First-principles data

crystal; symmetry; system; theory; remark; result
Cs₂TaVN₄; #216; -; r²SCAN; -; net magnetic moment μ 0.00 Bohr magnetons per atom
Bi₂SbTe₃; #164; -; r²SCAN+D4; -; ΔEf -0.22 eV atom⁻¹
Bi₃ScS₆; #148; (11-20) surface plane; r²SCAN+rVV10; -; ionization potential 5.62 eV
PbSb2O6-type SrSb2O6; P-31m; -; r²SCAN; -; "density 5.42 g/cm³; decomposition energy ΔEd (compound minus competing phases) -104 meV/atom; cohesion energy 4.74 eV atom⁻¹"
Zn₂PtO₄; #8; -; HSE; -; calculated direct gap Eg^dir 3.12 eV
LaPd2Sn; Pmma; -; r²SCAN; -; mean atomic volume 22.4 Å³ per atom
Cs2Cu2ThS4; Pnnm; -; HSE; -; mean atomic volume 31.2 Å³ per atom
MnTi₃O₆; #146; -; r²SCAN; -; mean atomic volume 10.5 Å³ per atom
CaMgTe2; R-3m; -; r²SCAN; -; ΔEf -1.44 eV atom⁻¹
Ba₄Sm₂Cu₅SbO₁₄; #127; -; r²SCAN; 4f moments left out; "largest site-resolved magnetic moment 0.50 μB; μ_0M_s 0.00 T; magnitude of the spin polarisation P at the Fermi energy 0.00 %; ferromagnetic stabilization energy relative to the lowest competing magnetic order -62 meV per magnetic atom"
TaIr7; P-6m2; -; r²SCAN; -; net magnetic moment μ 0.00 Bohr magnetons per atom
Cs2Li5SbTe2; I4/mmm; -; HSE06+D3; -; net magnetic moment μ 0.00 Bohr magnetons per atom